formula  symmetry  case  theory  remark  surface energy [J/m²]  lab value
PbGeO4  Cmmm  (010) surface, 6.9 Å film  SevenNet-0 (machine-learned potential)  -  0.54  -
rock-salt CaO  Fm-3m  (001) surface, 14.3 Å film  DFT-PBE  doubtful: it includes the strain energy of another functional's geometry  0.61  CaO (Fm-3m): mean surface energy = 1.31 J/m² (296 K, total surface energy, heat of solution)
CaF2-type nickel disilicide  -  (110) face, 11.4 Å thick  DFT-PBEsol  -  1.33  -
Co₂PtSi₆  P-3m1  (10-10) face, 9.9 Å thick  PET-OMat-S (machine-learned potential)  -  1.51  -
MnP-type NiSi  Pnma  (100) surface, 7.7 Å film  r²SCAN+rVV10  doubtful: it includes the strain energy of another functional's geometry  2.59  -
PtCuGaAs  P3m1  (11-20) surface, 5.7 Å film  MACE-MPA-0 (machine-learned potential)  -  0.75  -
vanadium metal  Im-3m  (110) face, 10.5 Å thick  DFT-PBE  doubtful: it includes the strain energy of another functional's geometry  2.43  V (bcc, Im-3m): mean surface energy = 2.5 J/m²
chalcopyrite AgGaS2  I-42d  (110) surface, 4.1 Å film  PET-OMat-S (machine-learned potential)  -  0.28  -
Hf₂SiSn  P2₁/m  (010) face, 5.9 Å thick  DFT-PBEsol  -  1.61  -
Sc2S3  C2/m  (010) surface, 16.4 Å film  r²SCAN+rVV10  doubtful: it includes the strain energy of another functional's geometry  0.75  -
β-moly disilicide  -  (0001) face, 8.8 Å thick  DFT-PBE  -  2.02  -
zinc-blende GaAs  F-43m  (110) surface, 10.0 Å film  PET-MAD-S 1.6+D3(BJ) (machine-learned potential)  -  0.83  surface energy = 0.73 J/m² (single crystal, (110) face, indentation bend fracture)
Pd2Si  P-62m  (10-10) surface, 16.7 Å film  DFT (LDA)  -  1.88  -
Ag₂As₂Ba  I4/mmm  (100) face, 6.7 Å thick  DFT-PBEsol  -  0.82  -
zinc-blende CdTe  F-43m  (110) surface, 7.0 Å film  LAK  doubtful: it includes the strain energy of another functional's geometry  0.31  -
Ru2GeSi  P21  (001) surface, 9.5 Å film  optB86b-vdW  doubtful: it includes the strain energy of another functional's geometry  2.43  -
GeSc2Se2Te2  Imm2  (100) surface, 5.7 Å film  rVV10  doubtful: it includes the strain energy of another functional's geometry  0.28  -
CdSi₃Sr  I4mm  (100) face, 7.0 Å thick  PET-MAD-S 1.6 (machine-learned potential)  -  0.46  -
Mo₂Ta  Fmmm  (100) face, 7.9 Å thick  PET-OMat-S (machine-learned potential)  -  3.19  -
Ta5As4  I4/m  (110) surface, 20.8 Å film  PET-OMat-S (machine-learned potential)  -  0.87  -
CdMgSSe  P3m1  (11-20) face, 10.4 Å thick  MACE-MPA-0 (machine-learned potential)  -  0.32  -
palladium monoselenide  P6₃/mmc  (11-20) face, 5.7 Å thick  DFT (LDA)  doubtful: it includes the strain energy of another functional's geometry  0.86  -
Ta2Co  I4/mcm  (101) surface, 9.7 Å film  PET-OMat-S (machine-learned potential)  -  2.61  -
Ti2CO  R-3m  (11-20) surface, 9.0 Å film  PBEsol+U  doubtful: it includes the strain energy of another functional's geometry  2.75  -
WPtNi  Imm2  (010) surface, 9.4 Å film  DFT-PBEsol  -  3.34  -
Al₂Ti  Cmmm  (100) face, 7.8 Å thick  DFT-PBEsol  -  1.93  -
NbPZr  Pnma  (001) face, 4.1 Å thick  DFT-PBEsol  -  2.26  -
Ge₂Si₂TaW  Amm2  (010) face, 9.3 Å thick  MACE-MPA-0 (machine-learned potential)  -  1.46  -
GaSc  Pm-3m  (110) face, 14.2 Å thick  PET-MAD-S 1.6 (machine-learned potential)  -  1.17  -
KF  Fm-3m  (110) surface, 9.4 Å film  PBE+D3(BJ)  doubtful: it includes the strain energy of another functional's geometry  0.57  -
lanthanum copper oxyselenide  P4/nmm  (100) face, 6.0 Å thick  DFT-PBEsol  -  0.85  -
hcp hafnium metal  P6₃/mmc  (11-20) face, 6.4 Å thick  PET-OMat-S (machine-learned potential)  -  1.84  -